Simulation summary

Compound; System; Functional; Remark; ΔEf [NH3(g)/H2(g) reference] [eV]; Change in adsorption energy relative to the clean surface (positive = weaker binding) [eV]
N adatom on the Ru(0001) surface with an initial O areal density of 9.8 nm⁻²; surface cell area 1.02 nm²; rev-vdW-DF2; this method missed its lab check on clean surfaces; 0.91; 1.28